Q: What does r²SCAN give for ordered Ag₂ZnIn₀.₅Ga₀.₅ [Cmmm]?
A: The calculated electronic band gap is 0.00 eV.

Task: estimate the HSE06+D3(BJ) result for GeS₂ [P6₃/mmc].
Answer: calculated electronic band gap 0.00 eV
Experimentally, GeS2 (phase not stated) has a band gap of 3.4 eV.

Task: estimate the DFT-LDA result for Cd₄PdSr [F4̄3m].
Answer: calculated electronic band gap 0.00 eV

Q: What does SOGGA give for TlLi₃ [Fm3̄m] (under 3 GPa)?
A: The calculated electronic band gap is 0.00 eV.

Q: What does HSE give for Bi₂Li₂O₂SSe [P4mm]?
A: The calculated electronic band gap is 2.10 eV.

Task: estimate the HSEsol result for BaZn3Ga [I4mm].
Answer: calculated electronic band gap 0.00 eV

Q: What does HISS give for ordered Ba₀.₅Ca₀.₅As [P6̄m2]?
A: The calculated electronic band gap is 0.77 eV.

Q: What does r2SCAN0 give for Bi₂Sr₅O₂ [P4/mmm]?
A: The calculated electronic band gap is 2.09 eV.

Q: What does DD-r2SCANH give for CaTeF₆ [Fm3̄m]?
A: The calculated electronic band gap is 8.40 eV.

Q: What does HSE give for Sn₂Rh [I4/mcm] (+2% isotropic strain within the (110) plane)?
A: The calculated electronic band gap is 0.00 eV.
When unstrained Sn2Rh (C16, I4/mcm) is measured, the band gap is 0 eV (a metal, no gap).

Task: estimate the r2SCAN+D3(BJ)-ATM result for ScAg₂F₅ [Immm] (at the lattice parameters of Ag₂AlF₅).
Answer: calculated electronic band gap 1.84 eV

Task: estimate the DFT-LDA result for ordered Ga₀.₇₅Al₀.₂₅Sb [Amm2].
Answer: calculated electronic band gap 0.28 eV